First-principles data

| Crystal | Space group | Case | Theory | Remark | Result |
|---|---|---|---|---|---|
| PdAgCuBi | P3m1 | on the lattice of PdAgCuIn | DFT (PBEsol) | doubtful | mean magnitude of the group velocity on the Fermi surface 7.788 10⁵ m/s |
| ZnAu3 | Pm-3m | in the Au3Cd lattice | optB88-vdW | doubtful | mean magnitude of the group velocity on the Fermi surface 10.58 10⁵ m/s |
| TiCoCu2 | Pmmm | - | DFT (PBE) | - | mean magnitude of the group velocity on the Fermi surface 3.206 10⁵ m/s; spin polarization near the Fermi level -18.34 %; highest spin moment of any atom 0.624 μB; ħω_p (directional average) 4.089 eV; direction-averaged ρλ 12.65 10⁻¹⁶ Ω m² |
| PbIn2 | Fm-3m | - | RPBE | - | mean magnitude of the group velocity on the Fermi surface 7.508 10⁵ m/s |
| Al2Ca | P6/mmm | initialized in the P-3m1 phase | rSCAN | doubtful | mean magnitude of the group velocity on the Fermi surface 8.136 10⁵ m/s |
| MoHfN2 | P-3m1 | - | DFT (PBE) | - | mean magnitude of the group velocity on the Fermi surface 3.648 10⁵ m/s |
| ZrOs | Pm-3m | - | DFT (PBE) | doubtful | mean magnitude of the group velocity on the Fermi surface 6.919 10⁵ m/s |
| TiHfSi2 | Cmmm | - | r2SCAN meta-GGA | doubtful | mean magnitude of the group velocity on the Fermi surface 4.368 10⁵ m/s |